Simulation summary

Crystal & Space group & System & Theory & Result \\
\hline
BrI$_{2}$InPb & Cm, #8 & - & HSE & volume per atom 44.2 A^3/atom \\
NiPd$_{3}$Si$_{2}$ & P$\bar{4}$m2, #115 & - & HSE & lowest zone-center optical phonon frequency (negative if imaginary) 102.7 cm-1 \\
Cu$_{2}$MnSe$_{3}$SnTe & Cm, #8 & - & SevenNet-0 (machine-learned potential) & ΔE$_{f}$ -0.30 eV/atom \\
HfMo$_{2}$Si$_{2}$Zr & I4mm, #107 & - & r²SCAN & lowest zone-center optical phonon frequency (negative if imaginary) 116.3 cm-1 \\
La4N2S3 & C2/c & +3% uniaxial strain along [010] & PET-MAD-S 1.6 (machine-learned potential) & strain energy 6.006 meV per atom; uniaxial normal stress (compression negative) 2.632 GPa \\
Bi$_{2}$NaO$_{6}$Sc & R3, #146 & (0001)-plane biaxial strain: +3% & GGA-PBEsol & lowest zone-center optical phonon frequency (negative if imaginary) 105.9 cm-1 \\
BS & Fmm2, #42 & - & PBEsol+D3(BJ) & calculated minimum direct energy gap 2.963 eV \\
alpha-Bi$_{2}$O$_{5}$Se & - & - & HSE06+D3(BJ) & calculated minimum direct energy gap 4.117 eV \\